DFT results

Li2ZnPdF8 [Cmmm] was studied in r²SCAN shifted to the HSE06 gap, where its n(0) equals 1.67, its high-frequency dielectric constant ε∞ equals 2.78, its real refractive index (589 nm) equals 1.70, its birefringence Δn at long wavelengths equals 0.069, its 589 nm birefringence equals 0.076 and its Abbe no. equals 25.

rhombohedral Cs6OBr4 [R-3c, no. 167] was studied in r²SCAN+rVV10 shifted to the HSE06 gap, where its n(0) equals 1.69, its high-frequency dielectric constant ε∞ equals 2.85, its real refractive index (589 nm) equals 1.72, its birefringence Δn at long wavelengths equals 0.000, its 589 nm birefringence equals 0.001 and its Abbe no. equals 27.

rhombohedral Rb4LaU3Te8 [R-3m, no. 166] was studied in r²SCAN+rVV10 shifted to the HSE06 gap, where its n(0) equals 2.62, its high-frequency dielectric constant ε∞ equals 6.86, its real refractive index (589 nm) equals 2.26, its birefringence Δn at long wavelengths equals 0.473, its 589 nm birefringence equals 0.184 and its absorption threshold for vertical transitions at α = 1 μm⁻¹ equals 1.05 eV.

triclinic CsMnSeBr6 [P1, no. 1] was studied in r²SCAN+U+rVV10 shifted to the HSE06 gap, where its n(0) equals 2.44, its high-frequency dielectric constant ε∞ equals 5.94, its real refractive index (589 nm) equals 2.17, its birefringence Δn at long wavelengths equals 0.492, its 589 nm birefringence equals 0.846 and its absorption threshold for vertical transitions at α = 1 μm⁻¹ equals 1.16 eV.

Within r²SCAN+rVV10 shifted to the HSE06 gap, monoclinic Ba2Sb2O2Se3 [C2/m, no. 12] is found to have a n(0) of 3.07, a high-frequency dielectric constant ε∞ of 9.44, a real refractive index (589 nm) of 4.24, a birefringence Δn at long wavelengths of 1.227, a 589 nm birefringence of 3.322 and an absorption threshold for vertical transitions at α = 1 μm⁻¹ of 1.50 eV.

Ba2LaVO6 [Fm-3m] was studied in r²SCAN shifted to the HSE06 gap, where its n(0) equals 2.23, its high-frequency dielectric constant ε∞ equals 4.98, its real refractive index (589 nm) equals 2.34, its Abbe no. equals 14, its absorption threshold for vertical transitions at α = 1 μm⁻¹ equals 3.18 eV and its theoretical absorption edge offset above Eg equals 0.25 eV.

Within r²SCAN+rVV10 shifted to the HSE06 gap, rhombohedral CsLiB2Cl8 [R-3, no. 148] is found to have a n(0) of 1.70, a high-frequency dielectric constant ε∞ of 2.90, a real refractive index (589 nm) of 1.72, a birefringence Δn at long wavelengths of 0.006, a 589 nm birefringence of 0.006 and an Abbe no. of 56.

Within r²SCAN+rVV10 shifted to the HSE06 gap, monoclinic NaLaBr4 [P2/c, no. 13] is found to have a n(0) of 1.79, a high-frequency dielectric constant ε∞ of 3.20, a real refractive index (589 nm) of 1.82, a birefringence Δn at long wavelengths of 0.043, a 589 nm birefringence of 0.048 and an Abbe no. of 32.